First-principles data

crystal, space group, case, functional, remark, result
Fe4CoPtNi4, Pm, +4.5% (001) biaxial strain, EAM (force field), -, strain energy Es 37.76 meV/atom; direction-averaged in-plane stress σip (positive for tension) 10.30 GPa
sinoite (disilicon dinitride oxide), -, "+2.4% (001) biaxial strain, out-of-plane dimension fixed", PET-OMat-S (machine-learned potential), -, strain energy Es 15.68 meV/atom; direction-averaged in-plane stress σip (positive for tension) 8.739 GPa
SrMg2CO, P3m1, -2.4% (10-10) biaxial strain, PBEsol+D3(BJ), -, strain energy Es 9.258 meV/atom; direction-averaged in-plane stress σip (positive for tension) -4.198 GPa
titanium(IV) oxide, Pnma, -1.5% (001) biaxial strain, Buckingham (force field), doubtful: it relaxed to a cell whose proportions differ from the given one's by over 8%, strain energy Es 0.937 meV/atom; direction-averaged in-plane stress σip (positive for tension) -0.676 GPa
cubic indium monoarsenide, F-43m, +1% [001] uniaxial strain, DFT (PBEsol), -, strain energy Es 0.384 meV/atom; applied uniaxial stress (σ > 0 for tension) 0.461 GPa
Ga3As2Sb, Imm2, "+1.5% (001) biaxial strain, out-of-plane dimension fixed", PET-OMat-S (machine-learned potential), -, strain energy Es 4.271 meV/atom; direction-averaged in-plane stress σip (positive for tension) 1.714 GPa
BaPbSn2O6, Amm2, +1% (001) biaxial strain, optB88-vdW, -, strain energy Es 2.419 meV/atom; direction-averaged in-plane stress σip (positive for tension) 2.574 GPa
KLaRu2O6, I-42m, +1.5% biaxial strain in the (001) plane, DFT (PBEsol), doubtful, strain energy Es 0.682 meV/atom; direction-averaged in-plane stress σip (positive for tension) 0.716 GPa
carbon, -, "2D slab, +4.8% in-plane uniaxial strain perpendicular to the shortest lattice vector, other dimensions fixed", SCC-DFTB+LJ (tight binding), -, strain energy Es 74.93 meV/atom; uniaxial membrane stress (negative in compression) 17.97 N/m
LiTl2Bi3Se6, C2/m, +1.5% (010) biaxial strain, PET-OMat-S (machine-learned potential), -, strain energy Es 2.474 meV/atom; direction-averaged in-plane stress σip (positive for tension) 0.887 GPa
AlWMo2, P2/m, +1.6% (100) biaxial strain, PET-OMat-S (machine-learned potential), -, strain energy Es 9.534 meV/atom; direction-averaged in-plane stress σip (positive for tension) 5.949 GPa
TiSSe, -, "2D slab, uniaxial strain εyy = +2.4%, y in-plane and ⊥ shortest lattice vector", GFN1-xTB (tight binding), -, strain energy Es 2.399 meV/atom; uniaxial membrane stress (negative in compression) 0.990 N/m